Calculated properties

formula  case  functional  remark  result
aqueous H2O2 with HCl oxidizing the Ge-Ge bond of the germanium model cluster GeH2(OH)-GeH3  3 further explicit waters, etchant at 1 mol/L, its parts already together, multistep oxidation  ωB97M-V/SMD//B3LYP-D4  this method missed its lab check; probably too high, as this functional overestimates saddles with a long O-O bond  Gibbs energy of the third transition state relative to the separated reactants (2 Ge-O bonds form, Ge-Ge breaks and O-O breaks, 25 °C) 109.3 kJ/mol
aqueous cleavage of the Si-O bond of Si(OH)2-O in the ring Si(OH)2O(SiH2O)4 (a cluster model of SiO2) by two HF  3 further explicit waters, etchant at 1 mol/L, its parts already together, associative path  PBE0-D3(BJ)/SMD//B3LYP-D4  this method missed its lab check; in ωB97M-V/SMD it lies below a neighboring minimum, so is no barrier from that side; a structure keeps a stray imaginary mode  ΔG‡ for Si-O bond cleavage via TS3 measured from the separated reactants at 25 °C 44.4 kJ/mol
HF attack on a Si(OSiH3)F2-OSiH3 cluster representing SiO2 with Si–O bond rupture in aqueous medium  2 further explicit waters, etchant at 1 mol/L, associative path  LC-ωPBE-D3(BJ)/SMD//B3LYP-D4  this method missed its lab check  ΔG‡ for Si-O bond cleavage via TS3 measured from the separated reactants at 25 °C 46.4 kJ/mol; ΔG(separated reactants → product complex) at 25 °C 32.8 kJ/mol
H3O⁺-assisted cleavage of the Si–N bond of Si(NH2)3-NH2 (a Si3N4 model cluster) by H3PO4 in water  3 further explicit waters, etchant at 1 mol/L, its parts already together, associative path  PBE0-D3(BJ)/SMD//B3LYP-D4  this method missed its lab check  TS3 free energy referenced to the free reactants (Si-O bond making, 25 °C) -83.1 kJ/mol; G(fifth intermediate, adduct) − G(separated reactants) at 25 °C -188.6 kJ/mol
aqueous SiF3-C(SiH3)3 + F⁻ reaction (Si-C cleavage, SiC or SiCO cluster model)  3 further explicit waters, etchant at 1 mol/L, associative path  LC-ωPBE-D3(BJ)/SMD//B3LYP-D4  this method missed its lab check; no saddle was found, so a constrained structure stands in for it  Gibbs energy of the third transition state relative to the separated reactants (Si-C breaks, 25 °C) 95.1 kJ/mol